Task: estimate the r2SCAN+rVV10 result for hexafluorobutadiene adsorbed on α-cristobalite SiO2(101) with 4.9 single silanols per nm² (coverage 0.61 per nm², intact).
Answer: adsorption-induced deformation energy of the surface 0.06 eV, molecular deformation energy on adsorption 0.01 eV, interaction energy of the deformed adsorbate and surface -0.64 eV and adsorption energy contribution from nonlocal vdW correlation -0.31 eV

Q: What does r2SCAN+rVV10 give for HfF4 on the 2×1 reconstructed Si(100) surface terminated by one Cl per dimer atom (coverage 0.85 per nm², intact) (remark: at best metastable, as a reacted form is lower in r2SCAN+rVV10)?
A: The adsorption-induced deformation energy of the surface is 0.16 eV, the molecular deformation energy on adsorption is 0.26 eV, the interaction energy of the deformed adsorbate and surface is -1.03 eV, the adsorption energy contribution from nonlocal vdW correlation is -0.32 eV, the change in zero-point energy upon adsorption is 0.02 eV and the highest harmonic vibrational frequency of the adsorbate is 672 cm⁻¹.